Calculations on N2 adsorbed on chlorinated rutile TiO2(110), with 2.6 terminal Cl and 2.6 bridging Cl per nm² (coverage 0.87 per nm², intact) with rev-vdW-DF2//r2SCAN+rVV10 (remark: not checked against measurements; depends on the slab's thickness) yield an E_slab+ads − E_slab − E_ads,free of -0.34 eV.